Computed values

With r²SCAN, we obtain for AlAs (F-43m) (under a constant hydrostatic pressure of 8 GPa, in tension along [111], other stresses relaxed, stress and strain counted from the hydrostatic state) a separation of the aluminum–arsenic neighbours most extended by the load at 12.5% applied tensile strain of 2.570 Å, a separation of the aluminum–arsenic neighbours most extended by the load at 15% applied tensile strain of 2.626 Å, a separation of the aluminum–arsenic neighbours most extended by the load at 17.5% applied tensile strain of 2.692 Å, a separation of the aluminum–arsenic neighbours most extended by the load at 20% applied tensile strain of 2.758 Å, a separation of the aluminum–arsenic neighbours most extended by the load at 22.5% applied tensile strain of 2.851 Å and a separation of the aluminum–arsenic neighbours most extended by the load at 25% applied tensile strain of 2.949 Å.